Simulation summary

compound & symmetry & theory & remark & ΔHf [eV atom⁻¹] & lab value \\
\hline
TmPrFe4Co13 & R3m & DFT (PBE) & - & -0.1 & - \\
Cu2In2O5 & P6_3/mmc & RPBE & doubtful: it includes the strain energy of another functional's geometry & -0.9 & - \\
Sc2YAlO6 & P-6m2 & DFT (PBEsol) & - & -3.3 & - \\
wurtzite aluminium antimonide & P6_3mc & DFT (PBEsol) & - & -0.1 & AlSb (F-43m): formation enthalpy = -50.4 kJ/mol (298 K) \\
LiBiH6 & R-3 & AM05 & - & 0.4 & - \\
MoCoGe & P-62m & DFT (LDA) & doubtful: it includes the strain energy of another functional's geometry & -0.2 & - \\
Sn3Sb4 & P63/m & PET-OMAD-S (machine-learned potential) & - & 0.2 & - \\
Bi3AsO7 & P-1 & DFT (PBE) & - & -1.2 & - \\
Mg2Cd3Hg3Se8 & P222 & DFT (r2SCAN) & - & -0.7 & - \\
SmMnS2Br & Pnma & DFT (PBE) & - & -1.7 & - \\
γ′-Fe4C & Pm-3m & DFT (PBE) & - & 0.1 & - \\
ScBa2Cu3O7 & Pmmm & MACE-MPA-0 (machine-learned potential) & - & -1.9 & - \\